In₃GaSbAs₃ [Pmm2], biaxial ε∥ = +1%, (001) plane by DFT (LDA) -> total energy per atom referenced to zero strain 1.393 meV atom⁻¹, direction-averaged in-plane stress σip (positive for tension) 0.780 GPa